We ran r2SCAN on Al2In2Mo2Sc [Imm2] and found that its mean distance from In to its 9 nearest neighbours is 2.838 Å.